Calculated properties

DFT-HSE06 gives Sc4SbTe3S (space group Cm) (remark: doubtful: it includes the strain energy of another functional's geometry) a formation energy of -1.5 eV/atom.

DFT-r2SCAN gives CoAgCuAl (space group Pmmm, no. 47) (remark: doubtful: a missing or small moment may come from starting with too little spin, or none) a formation energy of 0.1 eV/atom.

DFT-r2SCAN gives PuMg₂ (space group Fd3̄m, no. 227) a formation energy of 0.0 eV/atom.

LAK predicts that NaC (space group Fm3̄m, no. 225) (remark: doubtful: it includes the strain energy of another functional's geometry) has a formation energy of 2.5 eV/atom. In the lab, Na2C2 (I41/acd) shows a formation enthalpy of 17.18 kJ/mol (298 K).

DFT-r2SCAN predicts that SnV4CGe4 (space group I-4m2) has a formation energy of 0.3 eV/atom.

DFT-r2SCAN predicts that Au₃Ni₅ (space group I4̄m2, no. 119) (remark: doubtful) has a formation energy of 0.1 eV/atom.

SevenNet-l3i5 (machine-learned potential) predicts that Ni₅SnP (space group P4/mmm, no. 123) has a formation energy of -0.4 eV/atom.

DFT-HSE06 gives YZrFeGe₂ (space group C2/m, no. 12) a formation energy of -0.4 eV/atom.

DFT-r2SCAN predicts that Mg₃MnO₄ (space group Pmmm, no. 47) has a formation energy of -2.7 eV/atom.

DFT-r2SCAN predicts that HfSb (space group R3m, no. 160) has a formation energy of -0.5 eV/atom.

DFT-r2SCAN predicts that In₂Al₂PAs₃ (space group Cmmm, no. 65) has a formation energy of -0.1 eV/atom.

DFT-r2SCAN gives BeMnO₂ (space group I4̄2d, no. 122) (remark: not the ground state) a formation energy of -2.4 eV/atom.